Calculated properties

| Crystal | Symmetry | Functional | Magnitude of the Hg quadrupole coupling constant [MHz] | Highest ν_NQR(Hg) [MHz] |
|---|---|---|---|---|
| CsBaHg4 | P6/mmm | r2SCAN meta-GGA | 229 | 114 |